1. Ag2NiPdO4 (P2/m): r2SCAN+U Ag 4d projected DOS at the Fermi level (states/eV per Ag atom) 0.011, Ni 3d projected DOS at the Fermi level (states/eV per Ni atom) 0.011, Pd 4d projected DOS at the Fermi level (states/eV per Pd atom) 0.041, O 2p projected DOS at the Fermi level (states/eV per O atom) 0.018